At the r²SCAN level, TiTaMoRh (F-43m) shows a formation energy per atom of -0.5 eV per atom.
According to MS-B86bl, Co3RhSi8 (Pm-3m) has a formation energy per atom of -0.4 eV per atom.
At the PET-OMAD-S (machine-learned potential) level, Sr2Ir2GaGe (P4mm) shows a formation energy per atom of -0.6 eV per atom.
At the r²SCAN level, HfThSi2O8 (I-4m2) shows a formation energy per atom of -3.5 eV per atom.
According to r2SCAN+rVV10, GeC2N2S2 (P-1) has a formation energy per atom of 0.2 eV per atom.
According to LDA, YNiHgSi2 (I-4m2) has a formation energy per atom of -0.5 eV per atom.
At the AM05 level, Hg3In3As2PSe3 (Cm) (remark: doubtful: it includes the strain energy of another functional's geometry) shows a formation energy per atom of -0.2 eV per atom.
At the rVV10 level, BiSb3Se2Te4 (Pm) shows a formation energy per atom of -0.2 eV per atom.
According to LDA, ZrNiAuAl (P-3m1) has a formation energy per atom of -0.7 eV per atom.
According to r²SCAN, ordered Sr0.5Ca0.5S (R-3m) has a formation energy per atom of -2.5 eV per atom.
According to r²SCAN, Ga2AsBi (I-42d) has a formation energy per atom of -0.2 eV per atom.
According to HSE06, NbRu7 (P-6m2) has a formation energy per atom of 0.0 eV per atom.
At the MACE-MPA-0 (machine-learned potential) level, Zr2NbIn (P4/mmm) shows a formation energy per atom of -0.2 eV per atom.
At the SOGGA level, CsCaH2F (P4/mmm) shows a formation energy per atom of -1.4 eV per atom.
At the GGA-PBEsol level, Ca4GeS5 (I4) shows a formation energy per atom of -1.8 eV per atom.
According to r2SCAN+SOC, Li2ZnAsS4 (I-42m) (remark: doubtful: it includes the strain energy of another functional's geometry) has a formation energy per atom of -0.8 eV per atom.
At the optB86b-vdW level, SrZnO2 (P3121) shows a formation energy per atom of -2.3 eV per atom.
According to PET-MAD-S 1.6 (machine-learned potential), MgCd3Se2Te2 (Amm2) has a formation energy per atom of -0.8 eV per atom.
According to HSE06, NiCu6Zn (P4/mmm) (remark: doubtful: it includes the strain energy of another functional's geometry) has a formation energy per atom of 0.0 eV per atom.
At the LDA level, TiSn3S3Se5 (P3m1) (remark: doubtful: it includes the strain energy of another functional's geometry) shows a formation energy per atom of -0.5 eV per atom.
According to r²SCAN, ScPdGaAl4 (P4/mmm) has a formation energy per atom of -0.6 eV per atom.
At the HSE06 level, ordered HgS0.75Te0.25 (R3m) shows a formation energy per atom of -0.2 eV per atom.
At the GGA-PBEsol level, BeAu2I3Br (Cm) shows a formation energy per atom of -0.4 eV per atom.
At the RPA@r2SCAN level, HfCr2SiC4 (P3m1) shows a formation energy per atom of 0.2 eV per atom.